{"formula": "WSeTe", "case": "2D form", "xc": "DFT (PBEsol)", "remark": "doubtful", "workfunction [eV]": 4.61}
{"formula": "MoSe2", "case": "2D form, ε_yy = +2%, other strain components zero, y in-plane and ⊥ shortest lattice vector", "xc": "DFT (PBEsol)", "mean distance to the closest neighbouring atom [Å]": 2.518, "distance between the outermost atomic planes [Å]": 3.305, "minimum distance from Mo to its nearest neighbors [Å]": 2.518, "longest center-to-vertex distance in the Mo coordination polyhedron [Å]": 2.530}
{"formula": "WMo3Te8", "sg": "Pmm2", "case": "under uniaxial strain of +2% in the [100] direction", "xc": "rev-vdW-DF2", "longest center-to-vertex distance in the Te coordination polyhedron [Å]": 2.746, "mean strain normal to the load axis [%]": -0.440}
{"formula": "In2Bi", "sg": "P6/mmm", "xc": "DFT (PBE)", "remark": "without LO-TO splitting", "ω_max(Γ) [cm⁻¹]": 87}
{"formula": "CoN2", "sg": "P-3m1", "case": "with the lattice vectors of CoO2", "xc": "rev-vdW-DF2", "calculated band gap E_g [eV]": 0.00}
{"formula": "Sn7C", "sg": "P-43m", "xc": "GFN1-xTB (tight binding)", "volume [A^3/atom]": 28.1}
{"formula": "SnGe", "sg": "P63mc", "case": "under uniaxial strain of +1.6% in the [11-20] direction", "xc": "DFT (r2SCAN)", "volume [A^3/atom]": 29.0}
{"formula": "MoTe2", "case": "2D form, ε_biax = -2.4% in plane", "xc": "PET-OMat-S (machine-learned potential)", "remark": "without LO-TO splitting", "ω_max(Γ) [cm⁻¹]": 292}